First-principles data

r²SCAN+rVV10 gives C$_{10}$H$_{10}$N$_{4}$O$_{2}$S$_{2}$ (P-1, No. 2) an electron effective mass of 6.50 m_0.